When sodium bismuth tin oxide (NaBiSn2O6) (space group C2/m) is calculated with DFT-HSE06, the formation energy per atom is -1.38 eV/atom.

When intermetallic CaLaGaSn (space group Amm2) is calculated with SG4, the formation energy per atom is -0.69 eV/atom.

When Sn2PtS6 (space group P-3m1) is calculated with r²SCAN+D3(BJ), the formation energy per atom is -0.55 eV/atom.

When intermetallic NiAgPd2Al2 (space group P3m1) is calculated with DFT-HSE06, the formation energy per atom is -0.64 eV/atom.

When intermetallic LaGaBi2 (space group P6/mmm) is calculated with DFT-PBEsol, the formation energy per atom is -0.61 eV/atom.

We ran SevenNet-l3i5 (machine-learned potential) on potassium lanthanum iron chloride (KLaFeCl6) (space group P312) and found that its formation energy per atom is -1.77 eV/atom.

We ran RPA@PBEsol on intermetallic Rh2CoSn (space group I4/mmm) (remark: doubtful: it includes the strain energy of another functional's geometry) and found that its formation energy per atom is -0.29 eV/atom.

When uranium copper arsenide (UCu2As2) (space group P-3m1) is calculated with DFT-HSE06 (remark: doubtful: it includes the strain energy of another functional's geometry), the formation energy per atom is -0.70 eV/atom.

When molybdenum chromium carbide (Mo2Cr3C2) (space group C2/m) is calculated with DFT-HSE06, the formation energy per atom is 0.38 eV/atom.

When ordered ZnS0.625Se0.25Te0.125 (space group P3m1) is calculated with DFT-HSE06, the formation energy per atom is -0.85 eV/atom.

We ran DFT-HSE06 on AlB4P5 (space group Imm2) (remark: doubtful: it includes the strain energy of another functional's geometry) and found that its formation energy per atom is -0.38 eV/atom.

We ran DFT-PBEsol on RhPdNi2Sn2 (space group P4mm) and found that its formation energy per atom is -0.31 eV/atom.

When intermetallic Zr3Mn2Cu (space group Cmmm) is calculated with DFT-r2SCAN (remark: doubtful: a missing or small moment may come from starting with too little spin, or none), the formation energy per atom is 0.05 eV/atom.

We ran DFT-r2SCAN on intermetallic Y3Co2Sn3 (space group C2/m) and found that its formation energy per atom is -0.49 eV/atom.

Measurements on NiTe2 (P-3m1) find a formation enthalpy of -21 kcal/mol (298 K). We ran PET-OMat-S (machine-learned potential) on nickel ditelluride (space group P63/mmc) (remark: doubtful: it includes the strain energy of another functional's geometry) and found that its formation energy per atom is -0.10 eV/atom.

We ran DFT-PBEsol on silver niobium oxide (Ag3NbO4) (space group I-42m) and found that its formation energy per atom is -1.10 eV/atom.